First-principles data

ordered PbS0.5Se0.5 in C2/m (under biaxial strain of +3% in the (001) plane, other dimensions fixed) was studied in r2SCAN meta-GGA, where its strain energy per atom equals 19.22 meV per atom and its average in-plane stress (σxx + σyy)/2 (tensile > 0) equals 3.446 GPa. anti-Ruddlesden-Popper Ba4Sb2O in I4/mmm (-1.5% uniaxial strain along [110]) was studied in DFT (PBE), where its strain energy per atom equals 1.618 meV per atom and its axial stress under uniaxial loading (tensile positive) equals -0.907 GPa.